DFT results

According to RPBE//rev-vdW-DF2, Ta(NH3)Br3* on the N-terminated ε-TaN(10-11) surface (remark: the same calculation in rev-vdW-DF2 missed its lab check; some starts fell apart, so it may be short-lived) has a ΔE_form (ref. Ta(s), HBr(g), NH3(g), H2(g)) of -5.16 eV. At the rev-vdW-DF2 level, Mo(110) with adsorbed cyclo-CH2CH2CH2CHCHCH (remark: this method missed its lab check) shows a formation energy ΔEf with respect to gaseous CH4 and H2 of 3.64 eV. At the DD-PBE0 level, one extra H2O molecule (intact or dissociated into two OH groups) in a-InGaZnO4 (cooling rate 3 K/ps) (mean over sites beside voids, Fermi level at the conduction band minimum, against water vapour) (remark: a learned potential made the glass; not checked against measurements, and a related check on crystals missed; without dispersion) shows a formation energy (charge 0, as two hydroxyls) of -0.93 eV and a formation energy (charge 0, as a whole molecule) of -0.28 eV. At the rev-vdW-DF2 level, SiH3SiH2(ads) on C54-TiSi2(111) (Si-term., 8.8 Br/nm² preadsorbed) (1.36 nm² of surface per periodic cell) (remark: this method missed its lab check on clean surfaces; the surface itself rearranges; the layer rearranges into a higher form than its reference, and a lower one may exist; an adsorbed state may be short-lived; the layer has a lower arrangement that the search missed; the search may have missed a lower arrangement of the layer; may include a further rebuilding of the surface; the layer is metastable) shows a formation energy ΔEf with respect to gaseous SiH4 and H2 of 0.34 eV and a ΔE_ads relative to the clean surface (positive = weaker adsorption) of 0.87 eV. According to HISS, (O2)_i in amorphous In–Ga–Zn–O (In:Ga:Zn = 5:1:3) (at a site beside a void where it rests at charge 0 as a triplet O2 molecule, with O bonded to Zn at 2.47 Å, In at 2.64 Å, and O bonded to Zn at 2.40 Å, Fermi level at the conduction band minimum, against O2 gas) (remark: a learned potential made the glass; not checked against measurements, and a related check on crystals missed; without dispersion; one site in one model) has a defect formation energy, q = 0 of 1.83 eV and a defect formation energy, q = -2 of -0.51 eV. According to RPBE//rev-vdW-DF2, MoCp2 adsorbed on Mo/Si-terminated tetragonal MoSi2(110) (remark: the same calculation in rev-vdW-DF2 missed its lab check) has a formation energy referenced to solid Mo and gas-phase CH4 and H2 of 12.77 eV. According to RPBE//rev-vdW-DF2, CH3CHCH/TiN(100) with mixed N/Ti termination (remark: the same calculation in rev-vdW-DF2 missed its lab check) has a formation energy ΔEf with respect to gaseous CH4 and H2 of 3.94 eV. At the HSE06 (relaxed in HSE06) level, interstitial O in amorphous In-Ga oxide (In:Ga = 2:1) (at a site where it rests at charge 0 as a peroxide ion, with O bonded to In at 2.15 Å, In at 2.15 Å, and O bonded to Ga at 1.93 Å, In at 2.30 Å, Fermi level at the conduction band minimum, against ½O2) (remark: a learned potential made the glass; not checked against measurements, and a related check on crystals missed; one site in one model) shows a defect formation energy, q = 0 of 1.16 eV, a defect formation energy, q = -1 of 1.18 eV and a defect formation energy, q = -2 of 0.08 eV. According to RPBE//rev-vdW-DF2, Nb(CH3)Cl2 on the Si-terminated (10-12) surface of NbSi2 (remark: the same calculation in rev-vdW-DF2 missed its lab check; the surface itself rearranges) has a ΔE_form (ref. Nb(s), CH4(g), HCl(g), H2(g)) of -1.81 eV. At the RPBE//rev-vdW-DF2 level, CHCC adsorbed on Al-terminated Al3Ta(110) (remark: the same calculation in rev-vdW-DF2 missed its lab check) shows a formation energy ΔEf with respect to gaseous CH4 and H2 of 4.87 eV. At the DFT (r2SCAN) level, interstitial H near the interface of amorphous Al2O3 on amorphous In3GaZn2O8 (2.8 Å into the amorphous In3GaZn2O8 from interface 1, bonded to 1 O at charge +1, bonded to 1 In + 1 Zn at charge -1, Fermi level at the VBM of amorphous In3GaZn2O8, against H2 molecules) (remark: one site in one model; not checked against measurements) shows a formation energy (q = 0) of 2.00 eV and a formation energy (q = -1) of 2.61 eV. According to RPBE//rev-vdW-DF2, CH2C(C)CH2(ads) on Ru(10-11) (remark: the same calculation in rev-vdW-DF2 missed its lab check) has a formation energy ΔEf with respect to gaseous CH4 and H2 of 4.22 eV.